Simulation summary

optB88-vdW gives AgNb4Pd (Cmmm, orthorhombic) (remark: doubtful: it includes the strain energy of another functional's geometry) a formation energy referenced to the Fmmm phases of Nb2Pd and Nb2Ag of -2.352 meV atom⁻¹.